Calculated properties

compound, symmetry, functional, theoretical blueshift of the absorption onset from the bandgap [eV], photon energy hν at the 10 per micron onset of direct absorption [eV], optical absorption coefficient for vertical transitions at a wavelength of 589 nm [per μm], ideal solar cell efficiency for a 0.5 μm thick absorber with direct absorption only [%]
Gd2Cu2O2TeSe, No. 99, r2SCAN shifted to the HSE06 gap, 0.25, 3.06, 0.41, 17.3
RbPbInCl4, No. 107, r2SCAN shifted to the HSE06 gap + SOC, 0.00, 3.71, 0.00, 12.8
RbSO2Br, No. 59, r2SCAN+rVV10 shifted to the HSE06 gap, 0.01, 2.71, 0.00, 8.6
RbAuSe, Pmma, r2SCAN+rVV10 shifted to the HSE06 gap, 0.30, 2.34, 0.021, 16.3
MgCrO3, Pnma, r2SCAN+U shifted to the HSE06 gap, 0.15, 1.83, 60, 24.0
Ag2OF3, No. 2, r2SCAN+rVV10 shifted to the HSE06 gap, 0.04, 1.87, 16, 25.6
Na4PtIn3O8, No. 12, r2SCAN shifted to the HSE06 gap, 0.13, 2.42, 0.00, 9.2
Ac2NpPuN6, No. 14, r2SCAN shifted to the HSE06 gap, 0.09, 2.63, 4.3, 21.2